Computed values

Task: estimate the r2SCAN result for the (201) face of V8MoCr2 (C2/m).
Answer: surface energy 2.74 J/m2

Q: What does r2SCAN give for the (031) face of ReCoBe (Imma)?
A: The surface energy is 3.16 J/m2.

Q: What does r2SCAN give for the (11-21) face of LaIr3Ge2 (P6/mmm)?
A: The surface energy is 1.41 J/m2.

Task: estimate the r2SCAN result for the (010) face of BaMg2O3 (Immm).
Answer: surface energy 1.02 J/m2

Q: What does r2SCAN give for the (111) surface of cubic spinel Zn2GeO4 (Fd-3m)?
A: The surface energy is 1.34 J/m2.

Task: estimate the r2SCAN result for the (001) surface of ScMgMo (P4/nmm).
Answer: surface energy 0.76 J/m2

Q: What does r2SCAN give for the (107) surface of Fe3Co4 (I4/mmm)?
A: The surface energy is 2.68 J/m2.

Task: estimate the r2SCAN+rVV10 result for the (100) face of Ga4SnSb2Se (I-42m).
Answer: surface energy 0.69 J/m2

Q: What does r2SCAN give for the (112) face of ScIr2B2 (I4/mmm)?
A: The surface energy is 2.00 J/m2.

Task: estimate the PBEsol result for the (010) face of TiSnSb (Fddd).
Answer: surface energy 1.12 J/m2

Task: estimate the r2SCAN result for the (210) face of orthorhombic platinum silicide (Pnma).
Answer: surface energy 1.32 J/m2

Task: estimate the r2SCAN result for the (001) face of Rb4As2S5 (Cm).
Answer: surface energy 0.22 J/m2

Q: What does r2SCAN+rVV10 give for the (010) surface of SF6 (C2/m)?
A: The surface energy is 0.10 J/m2.

Task: estimate the r2SCAN result for the (110) face of BaNi2Zn9 (I4_1/amd) (without spin polarization).
Answer: surface energy 1.03 J/m2

Task: estimate the r2SCAN result for the (110) surface of B5H9 (I4mm).
Answer: surface energy 0.01 J/m2

Task: estimate the r2SCAN result for the (40-3) face of TlCr3S5 (C2/m) (remark: may be polar).
Answer: surface energy 0.61 J/m2

Task: estimate the r2SCAN+U result for the (11-20) face of R-phase bismuth ferrite.
Answer: surface energy 1.14 J/m2

Q: What does r2SCAN give for the (100) face of YPtSb (yttrium platinum antimonide) (F-43m)?
A: The surface energy is 1.20 J/m2.

Q: What does r2SCAN give for the (10-12) face of Ti2Mn3Ge (P6_3/mmc)?
A: The surface energy is 1.98 J/m2.

Task: estimate the r2SCAN result for the (111) face of Li4Sr3Ge2N6 (C2/m).
Answer: surface energy 0.92 J/m2

Q: What does r2SCAN+rVV10 give for the (110) face of PbI2Cl2 (C2/c) (remark: perhaps lowered by a distortion)?
A: The surface energy is 0.14 J/m2.

Q: What does r2SCAN+rVV10 give for the (100) face of BiMo2O7(O3) (P2_1/m)?
A: The surface energy is 0.29 J/m2.

Task: estimate the r2SCAN+rVV10 result for the (10-17) face of KYTe2 (R-3m).
Answer: surface energy 0.46 J/m2

Task: estimate the r2SCAN+rVV10 result for the (01-13) surface of Cd2ZnTe2Se (P3m1).
Answer: surface energy 0.45 J/m2

Task: estimate the r2SCAN result for the (11-21) face of TbMg2 Laves phase.
Answer: surface energy 1.02 J/m2

Q: What does r2SCAN give for the (112) surface of Ag3SbS4 (I-42m)?
A: The surface energy is 0.33 J/m2.

Task: estimate the r2SCAN result for the (111) face of La2CuSn6 (Amm2).
Answer: surface energy 0.78 J/m2

Task: estimate the r2SCAN+rVV10 result for the (110) face of SrY2Te4 (P2/m).
Answer: surface energy 0.57 J/m2

Task: estimate the r2SCAN result for the (001) surface of Ti4MoCo (Amm2).
Answer: surface energy 2.15 J/m2

Task: estimate the r2SCAN result for the (103) face of W2Al (I4/mmm).
Answer: surface energy 2.60 J/m2

Q: What does r2SCAN give for the (310) face of SrN2 (strontium diazenide) (I4/mmm)?
A: The surface energy is 0.68 J/m2.

Q: What does r2SCAN give for the (112) face of FeCoB (Ima2)?
A: The surface energy is 2.60 J/m2.